DFT results

## In3Te2S (P-3m1), -1.5% biaxial strain in the (0001) plane
DFT (r2SCAN) results
a: 4.220 angstrom
lattice constant c: 10.62 angstrom
crystal density: 6.404 g/cm3
average nearest-neighbor distance: 2.948 angstrom
shortest S–neighbor distance in the first coordination shell: 2.872 angstrom
distance from sulfur to the furthest atom in its first coordination sphere: 2.872 angstrom

## Ni₇Ge₂Si₂ (P3m1, no. 156), at 6 GPa
DFT (PBEsol) results
a: 3.852 angstrom
lattice constant c: 9.668 angstrom
crystal density: 8.183 g/cm3
average nearest-neighbor distance: 2.285 angstrom
shortest Ge–neighbor distance in the first coordination shell: 2.224 angstrom
distance from germanium to the furthest atom in its first coordination sphere: 2.649 angstrom

## La3YO6 (Cm), +2% biaxial strain in the (001) plane
DFT (PBEsol) results
a: 13.90 angstrom
b: 3.935 angstrom
lattice constant c: 6.545 angstrom
crystal density: 6.351 g/cm3
average nearest-neighbor distance: 2.335 angstrom
shortest Y–neighbor distance in the first coordination shell: 2.204 angstrom

## V₃YBa₂O₈ (Cmmm, no. 65)
PBE+U results
a: 5.619 angstrom
b: 5.659 angstrom
lattice constant c: 12.00 angstrom

## Pb5STe4 (I4/mmm), at 1.5 GPa
DFT (PBE) results
a: 4.529 angstrom
lattice constant c: 31.89 angstrom
crystal density: 8.015 g/cm3
average nearest-neighbor distance: 3.123 angstrom

## PtPd₂Fe (Pmmm, no. 47), under uniaxial strain of +0.8% in the [010] direction
DFT (PBEsol) results
a: 2.696 angstrom
b: 3.857 angstrom
lattice constant c: 5.428 angstrom
crystal density: 13.64 g/cm3
average nearest-neighbor distance: 2.663 angstrom
shortest Pt–neighbor distance in the first coordination shell: 2.696 angstrom

## CrBaK₅As₄ (Cc, no. 9)
DFT (PBE) results
a: 10.26 angstrom
b: 17.99 angstrom
lattice constant c: 8.083 angstrom
conventional-cell β: 91.60 °

## SiGe5N8 (Pm), +1.6% biaxial strain in the (001) plane
DFT (r2SCAN) results
a: 8.097 angstrom
b: 3.101 angstrom
lattice constant c: 7.935 angstrom
crystal density: 4.874 g/cm3
average nearest-neighbor distance: 1.815 angstrom
shortest Si–neighbor distance in the first coordination shell: 1.735 angstrom

## TiSnS4 (I-4m2), at 4.5 GPa
DFT (PBE) results
a: 4.905 angstrom
lattice constant c: 11.26 angstrom
crystal density: 3.615 g/cm3
average nearest-neighbor distance: 2.410 angstrom
shortest S–neighbor distance in the first coordination shell: 2.339 angstrom
distance from sulfur to the furthest atom in its first coordination sphere: 2.498 angstrom

## GeSi₃ (R3m, no. 160)
DFT (PBEsol) results
a: 3.881 angstrom
lattice constant c: 75.98 angstrom
crystal density: 3.154 g/cm3
average nearest-neighbor distance: 2.361 angstrom
shortest Si–neighbor distance in the first coordination shell: 2.344 angstrom
distance from silicon to the furthest atom in its first coordination sphere: 2.403 angstrom

## B₃As₃N₈ (Pm, no. 6)
DFT (PBE) results
a: 7.231 angstrom
b: 2.812 angstrom
lattice constant c: 7.688 angstrom
crystal density: 4.366 g/cm3
average nearest-neighbor distance: 1.655 angstrom
conventional-cell β: 116.1 °

## Nb8C3N5 (Pmmm)
DFT (PBE) results
a: 3.135 angstrom
b: 4.425 angstrom
lattice constant c: 12.69 angstrom
crystal density: 8.010 g/cm3
average nearest-neighbor distance: 2.193 angstrom
shortest Nb–neighbor distance in the first coordination shell: 2.152 angstrom